[r2SCAN+rVV10] Np(HF2)F4 in C2/m: net magnetization = 0.25 μB/atom
[r2SCAN] LiCuZn6 in Pmm2: maximum ρλ over the transport axes = 10.7 ×10⁻¹⁶ Ω m²
[r2SCAN] Sc2AuAlC in P4/mmm: C 2p-band center vs. EF (occupied states) = -3.64 eV
[r2SCAN] Zr4Ta2In3N3 in C2/c: tantalum electric field gradient (Vzz) = 6.87 ×10²¹ V/m², EFG asymmetry (Ta) = 0.53, size of the Ta NMR quadrupolar coupling CQ = 527 MHz, highest-frequency Ta NQR line = 110 MHz